HSEsol run on CaHf3N4 [P63/mmc], Na substituting for Ca, 1 in 6 finished: density of states within about 0.4 eV of the Fermi level = 0.186 states/eV per atom
PBEsol run on AgIn3Sn2S8 [R3m, no. 160], P_Sn defect (6-fold site), 1-in-4 replacement finished: density of states within about 0.4 eV of the Fermi level = 0.120 states/eV per atom
PBEsol run on barium iridate [C2/c, no. 15], Bi_Ba defect (10-fold site), 1-in-6 replacement finished: density of states within about 0.4 eV of the Fermi level = 0.547 states/eV per atom
r2SCAN run on SrIr5Zn7 [C2, no. 5], Ga_Zn defect (next to 4 Ir and 6 Zn), 1-in-14 replacement finished: density of states within about 0.4 eV of the Fermi level = 0.515 states/eV per atom